DFT results

DFT-PBEsol gives tetragonal TaNi2Si2 (I4/mmm) (on the lattice of HfNi2Si2) a DOS near E_F (about ±0.2 eV) of 0.463 states/eV per atom, a direction-averaged Drude plasma frequency of 3.782 eV, a Drude ħω_p (ab-plane component) of 3.633 eV, an intraband plasma energy for polarisation parallel to the c axis of 4.065 eV, a direction-averaged resistivity scaling figure of merit (ρ_0λ) of 15.40 10⁻¹⁶ Ω m² and an in-plane ρλ product of 15.81 10⁻¹⁶ Ω m².
HISS predicts that tetragonal HgHf2Ti (P4/mmm) has a DOS near E_F (about ±0.2 eV) of 0.562 states/eV per atom and an average v_F of 3.154 10⁵ m/s.
mBEEF predicts that VTa2NbC4 (P4/mmm) (on the lattice of TiTa2NbC4) has a DOS near E_F (about ±0.2 eV) of 0.437 states/eV per atom.
HISS gives Hf2InC MAX phase a DOS near E_F (about ±0.2 eV) of 0.189 states/eV per atom.
DFT-HSE06 predicts that tetragonal Rh2AgIn (P4/mmm) (on the lattice of Rh2ZnIn) has a DOS near E_F (about ±0.2 eV) of 0.486 states/eV per atom and an average v_F of 6.386 10⁵ m/s.
r2SCAN+rVV10 gives orthorhombic Nb4Cu (Fmmm) a DOS near E_F (about ±0.2 eV) of 0.862 states/eV per atom.
rVV10 predicts that trigonal MoSeTe (P-3m1) (on the lattice of ZrSeTe) has a DOS near E_F (about ±0.2 eV) of 0.788 states/eV per atom, a spin polarisation in the vicinity of the Fermi level of 79.22 % and a highest spin moment of any atom of 1.823 μ_B.
PBEsol+SOC gives HfRuTiSi2 (I-4m2) (on the lattice of HfRuNiSi2) a DOS near E_F (about ±0.2 eV) of 0.517 states/eV per atom.
MS2 predicts that tetragonal NbNi2Al3 (P4/mmm) has a DOS near E_F (about ±0.2 eV) of 0.394 states/eV per atom.
MS0 predicts that cubic MgZrCo4 (F-43m) has a DOS near E_F (about ±0.2 eV) of 0.514 states/eV per atom, a spin polarisation in the vicinity of the Fermi level of 23.06 % and a highest spin moment of any atom of 0.874 μ_B.
DFT-HSE06 gives TaNbV3 (Cm) (at 3 GPa) a DOS near E_F (about ±0.2 eV) of 0.920 states/eV per atom.
DFT-PBEsol predicts that YScCuAg (P4mm) has a DOS near E_F (about ±0.2 eV) of 0.706 states/eV per atom, an average v_F of 4.032 10⁵ m/s, a VRH shear modulus G of 37.83 GPa, a Young's modulus E in the Hill approximation of 98.75 GPa, a c11 of 128.8 GPa and a c12 of 54.57 GPa.